| formula | space group | case | theory | remark | defect formation energy [eV] |
|---|---|---|---|---|---|
| SrKBrI2 | Cmcm | neutral I-site vacancy (VI), 30-atom supercell, elemental reference states | PET-OMat-S+D3(BJ) (machine-learned potential) | - | 3.7 |
| W6Ta5Hf | C2/m | neutral antisite Ta on the W sublattice (TaW) (14-fold site), 24-atom supercell, elemental reference states | MS-PBEl | doubtful: it includes the strain energy of another functional's geometry | 0.2 |
| Ag2MgBa2 | P4/mbm | neutral Ag self-interstitial (Ag_i), 30-atom supercell, elemental reference states | PBEsol | - | 0.4 |
| AlMo4Nb5 | P4/mmm | neutral C at an interstitial site (C_i), 40-atom supercell, elemental reference states | HSE06 | doubtful: it includes the strain energy of another functional's geometry | 0.5 |
| CoRuMoTi3 | P4mm | neutral Ru-site vacancy (VRu), 24-atom supercell, elemental reference states | PBEsol | - | 3.1 |
| CuLaSrTe3 | P-1 | neutral antisite Cu on the La sublattice (CuLa), 36-atom supercell, elemental reference states | r2SCAN+D3(BJ) | doubtful: it includes the strain energy of another functional's geometry | 6.1 |
| Al6WTi | C2/m | neutral Al-site vacancy (VAl) (next to 8 Al, 3 Ti and 1 W), 24-atom supercell, elemental reference states | PBEsol | - | 2.2 |
| Cs2AsBr5 | I4mm | neutral Br-site vacancy (VBr) (site 2 of 2), 32-atom supercell, elemental reference states | r2SCAN | - | 1.8 |
| Ga7MgSr2 | P-4m2 | neutral Ga-site vacancy (VGa) (site 2 of 5), 30-atom supercell, elemental reference states | r2SCAN-L | doubtful: it includes the strain energy of another functional's geometry | 0.6 |
| Cu2Pt9Ta | P4/mmm | neutral Cu-site vacancy (VCu), 24-atom supercell, elemental reference states | PBEsol | - | 1.2 |
| Mo2S3Te | Pmc21 | neutral S vacancy (site 3 of 3), 24-atom cell, from the pure elements | rVV10 | - | 3.1 |
| V3TaTi4C4 | R3m | neutral C-site vacancy (v_C) (next to 3 Ti and 3 V), 24-atom supercell, elemental reference states | HSE06 | doubtful: it includes the strain energy of another functional's geometry | 2.7 |
| SnAu2Mg | P4/mmm | neutral antisite Mg on the Sn sublattice (MgSn), 32-atom supercell, elemental reference states | r2SCAN | - | -1.1 |
| Al3Ga3InN7 | R3m | neutral Ga-site vacancy (VGa) (site 1 of 3), 42-atom supercell, elemental reference states | N12 | doubtful: it includes the strain energy of another functional's geometry | 6.7 |
| Sr2CaIr | Pnma | neutral Ir vacancy, 32-atom cell, from the pure elements | LDA | doubtful: it includes the strain energy of another functional's geometry | 0.8 |
| TiZr4HfN6 | Pm | neutral Zr-site vacancy (VZr) (site 4 of 4), 24-atom supercell, elemental reference states | PBEsol | - | 3.5 |
| NiPtIr2La6 | R3 | neutral H at an interstitial site (H_i), 30-atom supercell, elemental reference states | optB88-vdW | doubtful: it includes the strain energy of another functional's geometry | -0.8 |
| H2Ti6O13 | C2/m | neutral O-site vacancy (VO) (site 6 of 7), 42-atom supercell, elemental reference states | PBEsol | - | 5.3 |
| Zr4V2C3N3 | P3m1 | neutral N vacancy (next to 6 V), 36-atom cell, from the pure elements | LDA | doubtful: it includes the strain energy of another functional's geometry | 1.1 |
| ordered In0.25Ga0.75P0.75Sb0.25 | Pmm2 | neutral antisite Sb on the In sublattice (SbIn), 32-atom supercell, elemental reference states | PBEsol | - | 1.3 |
| SnGe11 | R3 | neutral antisite Ge on the Sn sublattice (GeSn), Sn-rich case, periodic cell with 48 atoms | HSE06 | doubtful: it includes the strain energy of another functional's geometry | -0.2 |
| Ag2CuAl2 | R3m | neutral Ag vacancy (next to 9 Ag and 3 Cu), 35-atom cell, from the pure elements | r2SCAN | - | 1.0 |
| MoCoGa | I4mm | neutral Co vacancy, 27-atom cell, from the pure elements | PBEsol | - | 1.3 |
| RuZr5Sb3 | P6_3/mcm | neutral Ru-site vacancy (VRu), 36-atom supercell, elemental reference states | PBEsol | - | 0.4 |